DFT results

## W in hcp Ru at the symmetric tilt grain boundary with boundary plane (10-12) and rotation axis [1-210], substituting on the most open Ru site, one solute atom per 0.69 nm²
r²SCAN results
remark: this method missed its lab check
E_seg relative to a substitutional site in bulk Ru (negative if bound): -0.20 eV